First-principles data

With r2SCAN+rVV10, we obtain for Lu2ZnS4 in P-3m1, trigonal (gap: HSE06, wavelength: 589, thickness: 500) a theoretical E_P at the smallest direct gap of 0.41 eV.